First-principles data

r²SCAN with hybrid band edges run on amorphous Si0.9Sc0.1O1.95 on InAlAs2 (remark: a learned potential made the glass; this method failed its lab check) finished: electron barrier = 3.291 eV, hole barrier = 4.475 eV
r²SCAN with HSE06 band edges run on V2C on AlSb(001) (remark: this method failed its lab check) finished: electron barrier = 0.99 eV, hole barrier = 0.58 eV
r²SCAN with HSE06 band edges run on ReO3 in contact with diamond(001) (remark: this method failed its lab check) finished: electron barrier = 3.73 eV, hole barrier = 1.57 eV
r²SCAN with HSE06 band edges run on YB2 on AlGaN2(000-1) (remark: this method failed its lab check) finished: electron barrier = 0.43 eV, hole barrier = 3.75 eV
r²SCAN with HSE06 band edges run on In in contact with ZnSe(001) (remark: this method failed a lab check: a barrier's change between two contacts on one III–V crystal; this method failed a lab check: a barrier's change between two nitrides or other such compounds on Si or Ge) finished: electron barrier = 0.77 eV, hole barrier = 1.52 eV [observed: In on ZnSe: Schottky barrier for electrons = 0.91 eV (300 K)]
r²SCAN with HSE06 band edges run on YPt2 in contact with c-BN(001) (remark: this method failed its lab check) finished: electron barrier = 4.30 eV, hole barrier = 1.48 eV
r²SCAN with HSE06 band edges run on PdCoO2 in contact with GaN(000-1) (remark: this method failed its lab check) finished: electron barrier = -0.09 eV, hole barrier = 3.24 eV
r²SCAN with HSE06 band edges run on Ca5Sb3 on CdS(10-10) (remark: this method failed its lab check) finished: electron barrier = -0.25 eV, hole barrier = 2.41 eV
r²SCAN+rVV10 with HSE06 band edges run on H-phase Ti2AlN(0001) on a tetragonal CuBSe2(110) substrate (remark: this method failed a lab check: a barrier's change between two metals on one substrate) finished: electron barrier = 1.30 eV, hole barrier = 1.04 eV
r²SCAN with HSE06 band edges run on YRh2 on GaAs(001) (remark: this method failed its lab check) finished: electron barrier = 0.36 eV, hole barrier = 0.87 eV
r²SCAN with HSE06 band edges run on VPt3 in contact with Si(001) (remark: this method failed its lab check) finished: electron barrier = 0.67 eV, hole barrier = 0.45 eV
HSE run on NiSi(001)/Si(001) interface with Y substituted for Ni, incorporated dose: 1.12x10^14 at/cm2 (remark: another sort of site lies lower; an idealized interface; the same calculation in r2SCAN failed its lab check) finished: electron barrier = 0.62 eV, hole barrier = 0.53 eV
r²SCAN with HSE06 band edges run on MoSi2 in contact with InP(001) (remark: this method failed a lab check: a barrier's change between two contacts on one III–V crystal; this method failed a lab check: a barrier's change between two nitrides or other such compounds on Si or Ge) finished: electron barrier = 0.41 eV, hole barrier = 0.93 eV
r²SCAN with HSE06 band edges run on Lu in contact with 3C-SiC(110) (remark: this method failed its lab check) finished: electron barrier = 0.90 eV, hole barrier = 1.32 eV
r²SCAN with HSE06 band edges run on BaGe6 in contact with 3C-SiC(001) (remark: this method failed its lab check) finished: electron barrier = 0.48 eV, hole barrier = 1.74 eV
r²SCAN with hybrid band edges run on amorphous SiTiO4 on 4H-SiC (remark: a learned potential made the glass; this method failed a lab check: barrier for electrons) finished: electron barrier = 0.787 eV
r²SCAN with HSE06 band edges run on Sc3In in contact with O-terminated diamond(111) (remark: this method failed its lab check) finished: electron barrier = 4.03 eV, hole barrier = 1.26 eV
r²SCAN with HSE06 band edges run on Ho on 6H-SiC(0001) (remark: this method failed its lab check; 4f levels left out) finished: electron barrier = 1.35 eV, hole barrier = 1.56 eV
r²SCAN+rVV10 with HSE06 band edges run on MgCu2-type ScNi2(110) on a cubic SrTiO3(110) substrate (remark: this method failed a lab check: a barrier's change between two metals on one substrate) finished: electron barrier = 0.09 eV, hole barrier = 3.24 eV
r²SCAN+rVV10 with HSE06 band edges run on bct In(101) on a monoclinic Ta2O5(100) substrate (remark: this method failed a lab check: a barrier's change between two metals on one substrate) finished: electron barrier = 0.25 eV, hole barrier = 4.44 eV
r²SCAN with HSE06 band edges run on NbC on BP(001) (remark: this method failed a lab check: a barrier's change between two contacts on one III–V crystal; this method failed a lab check: a barrier's change between two nitrides or other such compounds on Si or Ge) finished: electron barrier = 1.44 eV, hole barrier = 0.51 eV
r²SCAN with HSE06 band edges run on Ti2Ga3 in contact with ZnSe(001) (remark: this method failed its lab check) finished: electron barrier = 0.96 eV, hole barrier = 1.33 eV
r²SCAN+rVV10 with HSE06 band edges run on TiAl3-type NbGa3(001) on a monoclinic As2Te3(001) substrate (remark: this method failed a lab check: a barrier's change between two metals on one substrate) finished: electron barrier = -0.02 eV, hole barrier = 0.69 eV
r²SCAN with HSE06 band edges run on Pd2Si in contact with In2AsP(001) (remark: this method failed a lab check: a barrier's change between two contacts on one III–V crystal; this method failed a lab check: a barrier's change between two nitrides or other such compounds on Si or Ge) finished: electron barrier = -0.03 eV, hole barrier = 0.78 eV
r²SCAN with HSE06 band edges run on Ru in contact with c-BN(110) (remark: this method failed its lab check) finished: electron barrier = 3.34 eV, hole barrier = 2.44 eV
r²SCAN with hybrid band edges run on 1L-WS2 covered by a-Ti0.6Sc0.4O1.8 (remark: a learned potential made the glass; this method failed its lab check) finished: electron barrier = 0.622 eV, hole barrier = 2.236 eV
r²SCAN with HSE06 band edges run on Hf in contact with 4H-SiC(0001) (remark: this method failed its lab check) finished: electron barrier = 1.06 eV, hole barrier = 2.08 eV [observed: Hf on SiC (6H): Schottky barrier for electrons = 0.97 eV]
r²SCAN with HSE06 band edges run on V3B2 in contact with 4H-SiC(000-1) (remark: this method failed its lab check) finished: electron barrier = 1.58 eV, hole barrier = 1.56 eV
r²SCAN+rVV10 with HSE06 band edges run on YF3(010)/Cr(110) interface finished: electron barrier = 3.16 eV
r²SCAN with HSE06 band edges run on Ru in contact with ZnO(0001) (remark: this method failed its lab check) finished: electron barrier = 0.73 eV, hole barrier = 1.77 eV [observed: Ru on ZnO: Schottky barrier for electrons = 0.76 eV (film)]
r²SCAN with HSE06 band edges run on Er5Si3 in contact with Si(111), with interfacial Ge (remark: this method failed its lab check; 4f levels left out) finished: electron barrier = 0.32 eV, hole barrier = 0.80 eV
r²SCAN+rVV10 with HSE06 band edges run on tetragonal TiAl(110) on an orthorhombic InGaN2(100) [wurtzite (11-20)] substrate (remark: this method failed a lab check: a barrier's change between two metals on one substrate) finished: electron barrier = -0.34 eV, hole barrier = 1.93 eV